We ran r²SCAN+rVV10 on neutral V_{Sr} in SrPd4Bi12 (space group Im-3) (Sr-rich conditions) and found that its energy of formation is 2.51 eV.

We ran r2SCAN on neutral V_{Cu} in Sc2CuSe (space group Cmcm) (Cu-rich conditions) and found that its energy of formation is 1.32 eV.

We ran r2SCAN on a neutral Sr vacancy in SrAgHg (space group Pnma) (Sr-rich) and found that its energy of formation is 2.19 eV.

When neutral V_{Ho} in Ho2HfPt9 (space group P4/mmm) (Ho-rich conditions) is calculated with r2SCAN, the energy of formation is 6.02 eV.

When neutral V_{N} in HfTi4N4 (space group I4/m) (N-rich conditions) is calculated with r2SCAN, the energy of formation is 3.46 eV.

When neutral V_{Ni} in NiFeS4 (space group P2_1/c) (Ni-rich conditions) is calculated with r2SCAN, the energy of formation is 1.98 eV.

When neutral v_{O} in Ti15VO24 (space group P1) (O-rich conditions) is calculated with r2SCAN, the energy of formation is 6.15 eV.

We ran r2SCAN on neutral V_{Fe} in Sm2FeIr3 (space group R-3m) (Fe-rich conditions) and found that its energy of formation is 1.88 eV.

We ran r²SCAN+rVV10 on neutral V_{Tl} in TlGaTe2 (space group I4/mcm) (Tl-rich conditions) and found that its energy of formation is 1.06 eV.

When neutral V_{In} in CuCd2InS4 (space group I-42m) (In-rich conditions) is calculated with r2SCAN, the energy of formation is 3.67 eV.

We ran r2SCAN on neutral V_{O} in FeTaO4 (space group I4_1md) (O-rich conditions) and found that its energy of formation is 4.14 eV.

When neutral V_{N} in MgCrN2 (space group R-3m) (N-rich conditions) is calculated with r²SCAN+rVV10, the energy of formation is 0.95 eV.

We ran r²SCAN+U on a neutral O vacancy in perovskite YTiO3 (space group Pnma) (O-rich) and found that its energy of formation is 6.73 eV.

When neutral V_{Se} in HgCdTeSe (space group R3m) (Se-rich conditions) is calculated with r²SCAN+rVV10, the energy of formation is 2.03 eV.

We ran r2SCAN on neutral V_{O} in albite NaAlSi3O8 (O-rich conditions) and found that its energy of formation is 5.62 eV.

When neutral V_{Pt} in HgPt2S3 (space group P-3m1) (Pt-rich conditions) is calculated with r2SCAN, the energy of formation is 1.30 eV.

We ran r2SCAN on a neutral Te vacancy in Sc2GaTe (space group Cmcm) (Te-rich) and found that its energy of formation is 3.63 eV.

We ran r2SCAN on neutral V_{Sc} in Sc2TeO6 (space group P321) (Sc-rich conditions) and found that its energy of formation is 14.87 eV.

We ran r2SCAN on neutral V_{S} in Mg2Al2Te2S3 (space group P-3m1) (S-rich conditions) and found that its energy of formation is 3.18 eV.

When neutral V_{Se} in NaCuHfSe3 (space group Pnma) (Se-rich conditions) is calculated with r²SCAN+rVV10, the energy of formation is 3.08 eV.

When neutral V_{S} in Bi4Rh3IrS4 (space group R3) (S-rich conditions) is calculated with r2SCAN, the energy of formation is 2.85 eV.

We ran r2SCAN on a neutral Pt vacancy in La4Pt3Te (space group P63/mmc) (Pt-rich) and found that its energy of formation is 2.44 eV.

We ran r2SCAN on a neutral Cu vacancy in Cu2ZnSnS4 (space group I-4) (Cu-rich) and found that its energy of formation is 0.66 eV.

We ran r2SCAN on a neutral Hf vacancy in FeB-type HfSi (space group Pnma) (Hf-rich) and found that its energy of formation is 3.65 eV.

When a neutral O vacancy in NaCuO (space group I4/mmm) (O-rich) is calculated with r2SCAN, the energy of formation is 4.33 eV.

We ran r²SCAN+U on a neutral V vacancy in V7O13 (space group P-1) (V-rich) and found that its energy of formation is 4.05 eV.

When neutral V_{Ir} in La6Ir3Ag (space group Cm) (Ir-rich conditions) is calculated with r2SCAN, the energy of formation is 1.70 eV.

When neutral V_{Si} in Ti2Nb2SiC3 (space group P6_3/mmc) (Si-rich conditions) is calculated with r2SCAN, the energy of formation is 1.09 eV.

When neutral v_{V} in ZnV2O4 (space group I4_1/a) (V-rich conditions) is calculated with r²SCAN+U, the energy of formation is 3.97 eV.

We ran r2SCAN on neutral V_{O} in Ra3Ru2O7 (space group I4/mmm) (O-rich conditions) and found that its energy of formation is 3.70 eV.

We ran r2SCAN on neutral V_{N} in MgZr2N3 (space group C2/m) (N-rich conditions) and found that its energy of formation is 4.06 eV.

We ran r²SCAN+rVV10 on neutral V_{Cu} in Y2Cu2Ag (space group Cmmm) (Cu-rich conditions) and found that its energy of formation is 0.76 eV.